DFT results

Calculations on one additional Zn atom in an sp²-bonded amorphous BN network (charge state 0, averaged over the lowest-energy site in each cell) with DD-PBE0 on r2SCAN geometries (remark: not checked against measurements; the glass is a bond-switching model; the glass settled further in some cells) yield a solution energy (atomic Zn reference) of -1.40 eV.